First-principles data

[r2SCAN+rVV10] chalcopyrite TlCuS2 in #122: plasmonic quality −ε1/ε2 at 1064 nm = 0.00, reflectance at 1064 nm = 45 %, transmittance of daylight through a film 10 nm thick = 52 %, contrast of the reflectance between polarisations at 1064 nm = 1 points
[r2SCAN+rVV10] BaPb2 in P-3m1: plasmonic quality −ε1/ε2 at 1064 nm = 0.00, reflectance at 1064 nm = 46 %, transmittance of daylight through a film 10 nm thick = 20 %, contrast of the reflectance between polarisations at 1064 nm = 6 points